Simulation summary

PET-OMAD-S (machine-learned potential) predicts that La4PdZn intermetallic (space group P4/mcc, No. 124) has a lowest ω_opt(Γ) (< 0 if imaginary) of 15.30 cm⁻¹.
PET-OMat-S (machine-learned potential) predicts that Sc incorporated on the Ti sublattice in ordered Hf0.8Ti0.2C (space group I4/m, No. 87) (1 in 4) has a substitution energy E_sub of 0.6 eV.
PBEsol gives Li substituting for Au in ZrAuGe2 (space group P4/mmm) (1 in 8) a substitution energy E_sub of -0.1 eV.
HSE06 gives a (10-10)-oriented surface of Ca5ZnPb3 intermetallic (space group P6_3/mcm, No. 193) (8.1 Å film) a WF of 4.0 eV.
PBEsol predicts that Co14AgRh intermetallic (space group Cm, No. 8) has a theoretical energy band gap of 0.0 eV.
HSE06 gives a (001)-oriented slab of GeO2 (about 10 Å thick, with Se for the outermost O) a theoretical energy band gap of 3.0 eV.
r2SCAN+rVV10 gives a 2D sheet of NiCO5 (space group P1, No. 1) (2 layers) a mean nearest-neighbour distance of 1.357 angstrom, a thickness between the outermost atoms of 9.275 angstrom and a mean interlayer d-spacing of 5.591 angstrom.
r2SCAN+D3(BJ)-ATM predicts that neutral Pt on the Au site in BaMg2PtAu intermetallic (space group I4mm, No. 107) (25-atom cell) has an electronic DOS in a window of about ±0.4 eV centered on the Fermi energy of 0.383 states/eV per atom.
HSE06 gives a (100)-oriented surface of AgCd2AlO4 (silver cadmium aluminum oxide) (space group I-42m, No. 121) (7.6 Å film) a valence band maximum below the vacuum level of 7.4 eV.
HSE06 gives the (100) surface of SrPdAl3 (space group I4mm) (10.8 Å film) (remark: doubtful: it includes the strain energy of another functional's geometry) a surface energy σ of 1.1 J m⁻².
r²SCAN predicts that a (10-10)-oriented surface of Fe6Co5Ni intermetallic (space group P-3m1, No. 164) (10.3 Å film) has a surface energy σ of 2.7 J m⁻².
HSE06 predicts that a (11-20)-oriented slab of CaZrP2 (calcium zirconium phosphide) (about 9 Å thick (on the ordered crystal's own axes), with Mg for the outermost Ca) has a theoretical energy band gap of 0.2 eV.
GW (G0W0@r2SCAN) predicts that Si incorporated on the C sublattice in SrCO3 (space group Imm2, No. 44) (1 in 8) has a theoretical max. energy gap near E_F of 6.116 eV and a theoretical E_LUMO − E_HOMO of 6.116 eV.
HSE06 predicts that Sn incorporated on the W sublattice (site 2 of 3) in TaW3N4 (tantalum tungsten nitride) (space group Pmm2, No. 25) (1 in 12) (remark: doubtful: the cell isn't fully relaxed) has a substitution energy E_sub of 2.4 eV.
LDA predicts that a (110)-oriented surface of Ti2VSn intermetallic (space group P4/mmm, No. 123) (7.0 Å film) has an electronic DOS in a window of about ±0.2 eV centered on the Fermi energy of 1.313 states/eV per atom.
HSE06 gives the (11-20) surface of BaSrPtZn (space group R3m) (4.4 Å film) an electronic DOS in a window of about ±0.2 eV centered on the Fermi energy of 0.327 states/eV per atom.
r²SCAN gives N substituting for O in Ba2LaRuO6 (space group R-3) (1 in 18) (remark: not the ground state) a substitution energy E_sub of 4.2 eV.
r²SCAN gives a neutral Pd vacancy (next to 8 Pd and 4 Sb) in VPd6Sb (space group P4/mmm) (32-atom cell, from the pure elements) an E_f of 0.8 eV.
HSE06 predicts that W incorporated on the Sc sublattice (next to 2 As, 3 Sb and 1 Te) in Sc4Sb2AsTe (space group P2/m, No. 10) (1 in 16) (remark: doubtful: it includes the strain energy of another functional's geometry) has a substitution energy E_sub of 4.9 eV.
PBEsol predicts that Nb4AgSnC2 (niobium silver tin carbide) (space group P-6m2, No. 187) has an electronic DOS in a window of about ±0.2 eV centered on the Fermi energy of 0.532 states/eV per atom.
HSE06 gives a neutral O vacancy (next to 1 Bi and 2 Cu) in Cu2Bi5O12 (space group C2/m) (38-atom cell, from the pure elements) (remark: doubtful: it includes the strain energy of another functional's geometry) an E_f of -0.6 eV.
LDA gives a 2D sheet of HfSeTe (space group P-3m1, No. 164) (2 layers) (remark: doubtful) a WF of 5.1 eV.
LDA predicts that Ir incorporated on the Co sublattice (site 2 of 2) in Co3Pd5 intermetallic (space group P4/mmm, No. 123) (16.7% Ir) has an electronic DOS in a window of about ±0.4 eV centered on the Fermi energy of 1.255 states/eV per atom, a spin polarization near the Fermi level of -49.11 %, a total spin magnetic moment of the cell of 13.09 μB and a largest single-site spin moment (m_max) of 1.956 μB.
r²SCAN gives a (010)-oriented surface of Nb2Te3 (niobium telluride) (space group P2_1/m, No. 11) (7.2 Å film) a surface energy σ of 0.7 J m⁻².
r²SCAN predicts that TiNbFe4 intermetallic (space group F-43m, No. 216) (remark: doubtful) has an electronic DOS in a window of about ±0.4 eV centered on the Fermi energy of 0.925 states/eV per atom, a spin polarization near the Fermi level of 2.91 % and a largest single-site spin moment (m_max) of 2.464 μB.
r²SCAN gives a neutral missing O atom in Rb5NaO2Te (space group P4/mmm, No. 123) (36-atom cell) a mean outward relaxation of the nearest neighbours around the defect of 0.333 angstrom and a maximum displacement of a host atom from its unrelaxed position of 0.333 angstrom.
rMS-RPBEl gives the (110) surface of LiCu2Si (space group Fm-3m) (8.0 Å film) (remark: doubtful: it includes the strain energy of another functional's geometry) a surface energy σ of 1.0 J m⁻².
HSE06 predicts that N incorporated on the Se sublattice (next to 3 Mg and 3 Sc) in MgScSe2 (magnesium scandium selenide) (space group P-3m1, No. 164) (1 in 18) has a substitution energy E_sub of 0.7 eV.
r²SCAN predicts that neutral Mo on the Ti site in TiTaMo2 intermetallic (space group P4mm, No. 99) (32-atom cell) has an electronic DOS in a window of about ±0.4 eV centered on the Fermi energy of 0.898 states/eV per atom.
SevenNet-l3i5 (machine-learned potential) gives Zn incorporated on the Ga sublattice (site 1 of 5) in InGa5PSb5 (space group P3m1, No. 156) (1 in 20) a substitution energy E_sub of 0.0 eV.
r²SCAN gives B incorporated on the Si sublattice in Li2SiO3 (space group Cmc2_1, No. 36) (1 in 6) a substitution energy E_sub of 3.7 eV.
TASK gives Ca2RhIn3 intermetallic (space group R-3m, No. 166) an electronic DOS in a window of about ±0.4 eV centered on the Fermi energy of 0.439 states/eV per atom.